At the PBE+D3(BJ) level, the (11-20) surface of Hg2SeTe (space group P3m1) (6.6 Å film) shows a theoretical band gap of 1.14 eV.